Simulation summary

At the DFT-HSE06 level, Si on the Hf site (Si_Hf) in zircon-type HfSiO4 (charge +2, spin 1, about C1 symmetry, nucleus: O with 1 Si at 1.57 Å and 1 Hf at 2.06 Å, 2.85 Å from the atom with the most spin) (remark: a lower, rearranged state exists) shows a p-orbital spin population in the atom's PAW sphere of 0.082 electrons. At the DFT-HSE06 level, the O self-interstitial (O_i) in bixbyite Y2O3 (charge +1, spin 1/2, about C1 symmetry, nucleus: O with 1 O at 1.32 Å and 3 Y at 2.29 to 2.97 Å, part of the defect and with the most spin) shows a p-orbital spin population in the atom's PAW sphere of 0.446 electrons.